Computed values

Compound & System & Method & Remark & Result \\
\hline
Si(001)-2×1 without spectator adsorbates & band of the bend of SiH bonded to three Si (2 modes per cell) at the reacting site before the step H* + Cl* → HCl(g) (at neighbouring atoms of two dimers in one row (Si-H and Ge-Cl)), slab model with a cell area of 2.4 nm² & rev-vdW-DF2 & - & intensity-weighted band center in the harmonic approximation 573 cm⁻¹ \\
low-cristobalite SiO$_2$(101) (single-silanol coverage: 4.9 nm⁻²) & band of the O-H stretch of hydrogen-bonded OH bonded to Si (one mode per cell) at the reacting site after the step O-HfCl3* + NH3 → O-HfCl2(NH2)* + HCl (earlier: HfCl4 binds at O-H and loses Cl as HCl), slab model with a cell area of 1.6 nm² & rev-vdW-DF2 & such values missed their lab check in r2SCAN+rVV10; the product may have lower forms & harmonic frequency 2942 cm⁻¹ \\